orthorhombic CuGeO3 (#51) / r2SCAN-L (remark: not the ground state) / highest spin magnetic moment among all atomic sites 0.658 Bohr magnetons
Rb2AuCl (R-3m), Se substituting for Cl, 1 in 7 / r²SCAN (remark: doubtful: two programs disagree under PBEsol) / highest spin magnetic moment among all atomic sites 0.817 Bohr magnetons
monoclinic Sn2TaS4Se2 (#12), 2D sheet, 2 layers / rVV10 (remark: doubtful: the cells may differ in a second way, such as a distortion that only some of them made, so their differences needn't come from the stated change) / vacuum work function 5.62 eV
orthorhombic CuBSSe (#24) / HSE03+SOC / reciprocal of the direction-averaged inverse hole effective mass 0.505 m₀ / Hill shear modulus 56.51 GPa / aggregate Young's modulus Y (VRH) 143.2 GPa / VRH Poisson's ratio 0.267 / longitudinal sound velocity vl (polycrystalline) 5.992 km s⁻¹ / transverse elastic wave velocity in the polycrystal 3.378 km s⁻¹
tetragonal Au2Ti (#139) / PBEsol+DMFT / largest lasting magnetic moment of any d shell in the paramagnetic regime 0.416 Bohr magnetons / largest unscreened (instantaneous) d-shell local moment 1.686 Bohr magnetons
Sn3GeO8 (Immm) / GGA-PBEsol / formation energy per atom -1.75 eV/atom
hexagonal Zr3CN2 (#187), neutral C_i center, 36-atom cell / r²SCAN / density of electronic states g(E) within roughly 0.4 eV on either side of the Fermi level 0.262 states/eV per atom
orthorhombic Ru5Ta2W (#42) / GGA-PBEsol / density of electronic states g(E) within roughly 0.4 eV on either side of the Fermi level 0.884 states/eV per atom / Hill shear modulus 68.71 GPa / aggregate Young's modulus Y (VRH) 191.1 GPa / max. Γ phonon freq. (computed cell) 249.1 cm-1 / VRH Poisson's ratio 0.391 / longitudinal sound velocity vl (polycrystalline) 5.081 km s⁻¹
YbAu3 (Pmmn), (100) surface, 7.4 Å film / r²SCAN (remark: doubtful) / density of electronic states g(E) within roughly 0.2 eV on either side of the Fermi level 2.922 states/eV per atom
scheelite-type VYO4 (#88), Ru_V center, 1 in 4 / rMS-RPBEl / total magnetization of the cell 0.999 Bohr magnetons / highest spin magnetic moment among all atomic sites 0.602 Bohr magnetons
cubic Ag3Te (#221), Au_Ag center, 1 in 24 / r²SCAN / substitution energy 0.14 eV
monoclinic HgZnCd4S6 (#8) / PET-OMAD-S (machine-learned potential) / atomic volume 23.8 Å³/atom